Compound	Symmetry	Case	measured	Functional	Remark	Formation enthalpy [eV per atom]
ordered Sn0.2Si0.8C	R3m	-	-	r²SCAN	doubtful: it includes the strain energy of another functional's geometry	-0.02
CdZnW2O8	P2	-	-	PBE	doubtful: it includes the strain energy of another functional's geometry	-1.87
GaAlSe3	Cc	-	-	RPBE+D3	-	-0.75
Pb4HfZrSn2O12	Amm2	-	-	WC	doubtful: it includes the strain energy of another functional's geometry	-1.97
Zn5SSe3Te	Imm2	-	-	PBEsol	-	-0.62
In5P3As2	Cm	-	-	PET-MAD-S 1.6 (machine-learned potential)	-	-0.37
Ni2Cu3	C2/m	-	-	PET-OMat-S (machine-learned potential)	-	0.02
Zr6CN5	C2/m	-	-	WC	doubtful: it includes the strain energy of another functional's geometry	-2.00
Sr2ZrSnO6	P4/mmm	-	-	MACE-MPA-0 (machine-learned potential)	-	-2.85
HfTi2Co3Ge2Si	Pm	-	-	r²SCAN	doubtful: it includes the strain energy of another functional's geometry	-0.62
Cs2Rb2Au7Sn2	R3m	-	-	LAK	doubtful: it includes the strain energy of another functional's geometry	-0.48
MnCo2Ni	Pmm2	-	-	LDA	doubtful: it includes the strain energy of another functional's geometry	0.13
alpha-MoO3	Pnma	freestanding sheet, 1L	-	rev-vdW-DF2	-	-2.05
Zn8S6SeTe	Cm	-	-	SevenNet-l3i5+D3(BJ) (machine-learned potential)	-	-0.75
antiperovskite Sr3PbO	-	-	-	PBE+D3(BJ)	-	-1.52
ZrCl4	P2/c	-	formation enthalpy -2.02 eV/atom (298 K)	PBE+D2	doubtful: it includes the strain energy of another functional's geometry	-1.86
ordered CdS0.2Te0.8	R3m	-	-	PET-MAD-S 1.6 (machine-learned potential)	-	-0.60
CaSn3S4	Pm-3m	-	-	r²SCAN	-	-0.93
HfNbSe4	P2/m	-	-	PET-OMAD-S (machine-learned potential)	doubtful: it includes the strain energy of another functional's geometry	-1.06
PdSeS	P2_1/c	-	-	PW91	doubtful: it includes the strain energy of another functional's geometry	-0.20
Na3PSe4	P-42_1c	-	-	PBE	-	-0.76
MnPS3	C2/m	sheet, 1 layer	-	rev-vdW-DF2	not the ground state	-0.40
CoCu2	C2/m	-	-	PBEsol	-	0.13
Lu4MgHgS8	F-43m	-	-	SevenNet-l3i5 (machine-learned potential)	-	-1.71